Task: estimate the DFT (r2SCAN) result for NaBa₃BiO₆ (space group R3̄c).
Answer: mean atoms-in-molecules (AIM) charge on Na 0.86 e, mean atoms-in-molecules (AIM) charge on Ba 1.56 e, mean atoms-in-molecules (AIM) charge on Bi 2.45 e and mean atoms-in-molecules (AIM) charge on O -1.33 e

Task: estimate the r²SCAN+rVV10 result for AgAlBr₃Cl (space group P1).
Answer: mean atoms-in-molecules (AIM) charge on Ag 0.52 e, mean atoms-in-molecules (AIM) charge on Al 2.38 e, mean atoms-in-molecules (AIM) charge on Br -0.71 e and mean atoms-in-molecules (AIM) charge on Cl -0.78 e

Q: What does DFT (r2SCAN) give for Cu₃TiS₄ (space group P4̄3m)?
A: The mean atoms-in-molecules (AIM) charge on Cu is 0.62 e, the mean atoms-in-molecules (AIM) charge on Ti is 1.77 e and the mean atoms-in-molecules (AIM) charge on S is -0.91 e.

Q: What does r²SCAN+rVV10 give for KTl2PaI8 (space group P2/m)?
A: The mean atoms-in-molecules (AIM) charge on K is 0.83 e, the mean atoms-in-molecules (AIM) charge on Tl is 0.59 e, the mean atoms-in-molecules (AIM) charge on Pa is 2.14 e and the mean atoms-in-molecules (AIM) charge on I is -0.52 e.

Task: estimate the DFT (r2SCAN) result for Cr2B (space group Pnma).
Answer: mean atoms-in-molecules (AIM) charge on Cr 0.61 e and mean atoms-in-molecules (AIM) charge on B -1.21 e

Q: What does DFT (r2SCAN) give for Ag2HgGeF8 (space group P2/m)?
A: The mean atoms-in-molecules (AIM) charge on Ag is 0.84 e, the mean atoms-in-molecules (AIM) charge on Hg is 1.29 e, the mean atoms-in-molecules (AIM) charge on Ge is 2.79 e and the mean atoms-in-molecules (AIM) charge on F is -0.72 e.

Q: What does DFT (r2SCAN) give for K2SeS2O6 (space group P21/c)?
A: The mean atoms-in-molecules (AIM) charge on K is 0.90 e, the mean atoms-in-molecules (AIM) charge on Se is 0.01 e, the mean atoms-in-molecules (AIM) charge on S is 3.27 e and the mean atoms-in-molecules (AIM) charge on O is -1.39 e.

Q: What does r²SCAN+rVV10 give for TlAgThSe₃ (space group Cmcm)?
A: The mean atoms-in-molecules (AIM) charge on Tl is 0.61 e, the mean atoms-in-molecules (AIM) charge on Ag is 0.15 e, the mean atoms-in-molecules (AIM) charge on Th is 2.21 e and the mean atoms-in-molecules (AIM) charge on Se is -0.99 e.

Task: estimate the DFT (r2SCAN) result for Sr₂Pd₃InSn₄ (space group P4̄m2).
Answer: mean atoms-in-molecules (AIM) charge on Sr 1.41 e, mean atoms-in-molecules (AIM) charge on Pd -0.91 e, mean atoms-in-molecules (AIM) charge on In 0.08 e and mean atoms-in-molecules (AIM) charge on Sn -0.04 e

Q: What does r²SCAN+rVV10 give for Rb2NaBr3 (space group C2/c)?
A: The mean atoms-in-molecules (AIM) charge on Rb is 0.83 e, the mean atoms-in-molecules (AIM) charge on Na is 0.89 e and the mean atoms-in-molecules (AIM) charge on Br is -0.85 e.

Task: estimate the DFT (r2SCAN) result for La₂Pd₆AlB (space group R3̄m).
Answer: mean atoms-in-molecules (AIM) charge on La 1.61 e, mean atoms-in-molecules (AIM) charge on Pd -0.81 e, mean atoms-in-molecules (AIM) charge on Al 1.52 e and mean atoms-in-molecules (AIM) charge on B 0.11 e

Q: What does r²SCAN+rVV10 give for Cs3Ag3Bi2 (space group R-3m)?
A: The mean atoms-in-molecules (AIM) charge on Cs is 0.70 e, the mean atoms-in-molecules (AIM) charge on Ag is -0.23 e and the mean atoms-in-molecules (AIM) charge on Bi is -0.71 e.

Q: What does DFT (r2SCAN) give for Sc3Ni2Zn4 (space group C2/m)?
A: The mean atoms-in-molecules (AIM) charge on Sc is 1.52 e, the mean atoms-in-molecules (AIM) charge on Ni is -1.10 e and the mean atoms-in-molecules (AIM) charge on Zn is -0.59 e.

Q: What does DFT (r2SCAN) give for Zr4Rh3Ge (space group Pm)?
A: The mean atoms-in-molecules (AIM) charge on Zr is 1.58 e, the mean atoms-in-molecules (AIM) charge on Rh is -1.66 e and the mean atoms-in-molecules (AIM) charge on Ge is -1.34 e.

Q: What does r²SCAN+rVV10 give for ScTe (space group P-6m2)?
A: The mean atoms-in-molecules (AIM) charge on Sc is 1.45 e and the mean atoms-in-molecules (AIM) charge on Te is -1.45 e.

Task: estimate the DFT (r2SCAN) result for CoRu4Ir (space group Amm2).
Answer: mean atoms-in-molecules (AIM) charge on Co 0.21 e, mean atoms-in-molecules (AIM) charge on Ru 0.04 e and mean atoms-in-molecules (AIM) charge on Ir -0.36 e

Task: estimate the r²SCAN+rVV10 result for Cs₂NaInI₆ (space group Fm3̄m).
Answer: mean atoms-in-molecules (AIM) charge on Cs 0.86 e, mean atoms-in-molecules (AIM) charge on Na 0.86 e, mean atoms-in-molecules (AIM) charge on In 1.28 e and mean atoms-in-molecules (AIM) charge on I -0.64 e

Task: estimate the DFT (r2SCAN) result for NaAlH₃ (space group Imm2).
Answer: mean atoms-in-molecules (AIM) charge on Na 0.87 e and mean atoms-in-molecules (AIM) charge on H -0.81 e

Q: What does DFT (r2SCAN) give for Sr₃LaPd₈ (space group R3m)?
A: The mean atoms-in-molecules (AIM) charge on Sr is 1.31 e, the mean atoms-in-molecules (AIM) charge on La is 1.47 e and the mean atoms-in-molecules (AIM) charge on Pd is -0.68 e.

Task: estimate the DFT (r2SCAN) result for AgCoS2 (space group P63/mmc).
Answer: mean atoms-in-molecules (AIM) charge on Ag 0.31 e, mean atoms-in-molecules (AIM) charge on Co 0.82 e and mean atoms-in-molecules (AIM) charge on S -0.56 e

Q: What does r²SCAN+rVV10 give for La₃PtSb (space group Pnma)?
A: The mean atoms-in-molecules (AIM) charge on La is 1.29 e, the mean atoms-in-molecules (AIM) charge on Pt is -2.13 e and the mean atoms-in-molecules (AIM) charge on Sb is -1.74 e.

Task: estimate the r²SCAN+rVV10 result for FrFe₂Se₃ (space group Cmcm).
Answer: mean atoms-in-molecules (AIM) charge on Fr 0.82 e, mean atoms-in-molecules (AIM) charge on Fe 0.86 e and mean atoms-in-molecules (AIM) charge on Se -0.85 e

Task: estimate the r²SCAN+rVV10 result for Ta₇Se₁₂ (space group C2/m).
Answer: mean atoms-in-molecules (AIM) charge on Ta 1.51 e and mean atoms-in-molecules (AIM) charge on Se -0.88 e

Q: What does DFT (r2SCAN) give for TaCoGa (space group P-62m)?
A: The mean atoms-in-molecules (AIM) charge on Ta is 1.09 e, the mean atoms-in-molecules (AIM) charge on Co is -0.88 e and the mean atoms-in-molecules (AIM) charge on Ga is -0.20 e.

Task: estimate the r²SCAN+U result for Sr₂ScWO₆ (space group P2₁/c).
Answer: mean atoms-in-molecules (AIM) charge on Sr 1.63 e, mean atoms-in-molecules (AIM) charge on Sc 2.09 e, mean atoms-in-molecules (AIM) charge on W 2.86 e and mean atoms-in-molecules (AIM) charge on O -1.37 e

Task: estimate the DFT (r2SCAN) result for K₃V(O₂)₄ (space group I4̄2m).
Answer: mean atoms-in-molecules (AIM) charge on K 0.88 e, mean atoms-in-molecules (AIM) charge on V 2.25 e and mean atoms-in-molecules (AIM) charge on O -0.61 e

Q: What does r²SCAN+U+rVV10 give for KMgCoCl₅ (space group C2/c)?
A: The mean atoms-in-molecules (AIM) charge on K is 0.87 e, the mean atoms-in-molecules (AIM) charge on Mg is 1.74 e, the mean atoms-in-molecules (AIM) charge on Co is 1.24 e and the mean atoms-in-molecules (AIM) charge on Cl is -0.77 e.

Q: What does r²SCAN+U give for Sr₂Co(PO₄)₂ (space group P2₁/c)?
A: The mean atoms-in-molecules (AIM) charge on Sr is 1.69 e, the mean atoms-in-molecules (AIM) charge on Co is 1.46 e, the mean atoms-in-molecules (AIM) charge on P is 3.86 e and the mean atoms-in-molecules (AIM) charge on O is -1.57 e.

Q: What does DFT (r2SCAN) give for CeRu₃B₂ (space group P6/mmm)?
A: The mean atoms-in-molecules (AIM) charge on Ce is 1.39 e, the mean atoms-in-molecules (AIM) charge on Ru is -0.26 e and the mean atoms-in-molecules (AIM) charge on B is -0.30 e.

Q: What does DFT (r2SCAN) give for Y₂Pt₂Ga₃ (space group C2/m)?
A: The mean atoms-in-molecules (AIM) charge on Y is 1.70 e, the mean atoms-in-molecules (AIM) charge on Pt is -1.69 e and the mean atoms-in-molecules (AIM) charge on Ga is -0.01 e.

Q: What does DFT (r2SCAN) give for CaLaNiCu (space group Amm2)?
A: The mean atoms-in-molecules (AIM) charge on Ca is 1.29 e, the mean atoms-in-molecules (AIM) charge on La is 1.14 e, the mean atoms-in-molecules (AIM) charge on Ni is -1.26 e and the mean atoms-in-molecules (AIM) charge on Cu is -1.17 e.

Task: estimate the DFT (r2SCAN) result for Hf₈Rh₂O (space group C2/m).
Answer: mean atoms-in-molecules (AIM) charge on Hf 0.71 e, mean atoms-in-molecules (AIM) charge on Rh -2.09 e and mean atoms-in-molecules (AIM) charge on O -1.53 e